Simulation summary

Formula  Symmetry  Case  Method  Remark  Result  lab value
GaInCu2Se4  No. 82  -  PBEsol  -  a-axis length 5.662 Å; lattice parameter c 11.33 Å  -
NbHf3N4  No. 221  Zr-on-Hf substitution (Zr(Hf)), Zr doping level: 16.7%  PBE  -  a-axis length 4.522 Å; avg. dopant–NN distance (6 neighbors) 2.290 Å; atomic volume change ΔΩ/Ω_0 0.468 %  -
MnGa2S4  I-4  Zn substituting for Ga (site 2 of 2), 25% Zn  PBE  -  a-axis length 5.383 Å; lattice parameter c 10.64 Å; avg. dopant–NN distance (4 neighbors) 2.350 Å; atomic volume change ΔΩ/Ω_0 -2.093 %  -
rutile VO2  -  Bi-on-vanadium substitution (Bi(V)), +2.4% equibiaxial strain parallel to (001), Bi doping level 12.5%  PBE  -  a-axis length 4.696 Å; lattice parameter c 2.954 Å; avg. dopant–NN distance (6 neighbors) 2.267 Å; atomic volume change ΔΩ/Ω_0 5.340 %  -
HfZr  R-3m  Sc substituting for Hf, 25% Sc  PBE  -  a-axis length 3.189 Å; lattice parameter c 15.64 Å; avg. dopant–NN distance (12 neighbors) 3.191 Å; atomic volume change ΔΩ/Ω_0 0.350 %  -
AlInSc3N5  No. 44  -  PBE  -  a-axis length 3.167 Å; unit-cell parameter b 4.522 Å; lattice parameter c 15.76 Å; D_calc 5.102 g/cm^3; avg. NN distance r_NN 2.182 Å; minimum interatomic distance 2.133 Å  -
ZrFeBiPbO6  No. 44  -  r2SCAN  -  a-axis length 5.571 Å; unit-cell parameter b 5.491 Å; lattice parameter c 9.282 Å; D_calc 7.710 g/cm^3; avg. NN distance r_NN 2.035 Å; mean nearest-neighbour (NN) distance of zirconium for a coordination number of 5 2.046 Å  -
W2Nb2S3Se5  No. 156  -  PBE+D3(BJ)  -  a-axis length 3.298 Å; lattice parameter c 24.92 Å  -
PtTiSe4  No. 164  Sb-on-Pt substitution (Sb(Pt)), 1 out of 6  PBE+D3(BJ)  -  a-axis length 3.642 Å; lattice parameter c 22.10 Å; avg. dopant–NN distance (6 neighbors) 2.677 Å; atomic volume change ΔΩ/Ω_0 2.277 %  -
spinel Ga2MgO4  -  -  PBE  -  a-axis length 8.457 Å; D_calc 5.002 g/cm^3; avg. NN distance r_NN 2.001 Å; mean nearest-neighbour (NN) distance of magnesium for a coordination number of 4 1.991 Å  a = 8.28 Å (spinel, polycrystal), density = 5.317 g/cm³ (spinel, single crystal, X-ray density)
CdTe  No. 5  with -1.5% equibiaxial strain applied parallel to (10-10)  PBE  doubtful  a-axis length 8.182 Å  -
AlCoNi  No. 216  -  PBE  -  a-axis length 5.488 Å; D_calc 5.812 g/cm^3; avg. NN distance r_NN 2.376 Å; minimum interatomic distance 2.376 Å  -